Calculated properties

silver lanthanum double tungstate (space group No. 82) by r2SCAN+rVV10 -> hole effective mass (harmonic mean over directions) 5.985 m_e
Rh<sub>3</sub>Cu (space group No. 123) by DFT (r2SCAN) -> N(E) within ~0.2 eV of E<sub>F</sub> 0.988 states/eV per atom, mean carrier speed at the Fermi energy 3.991 10⁵ m/s, ħω_p (directional average) 6.498 eV, in-plane Drude plasma frequency 6.887 eV, bare c-axis plasma frequency ω<sub>p</sub>,c 5.639 eV, ρ<sub>0λ</sub> averaged over transport directions 6.296 10⁻¹⁶ Ω m²
CaSn<sub>2</sub>Se<sub>3</sub> (space group No. 71), shear strain of +1.5% between the [001] and [010] directions by DD-RSH-CAM -> computed band-gap energy 0.65 eV
InAl<sub>4</sub>P<sub>2</sub>Sb<sub>3</sub> (space group No. 160) by DFT (PBEsol) -> formation enthalpy -0.17 eV per atom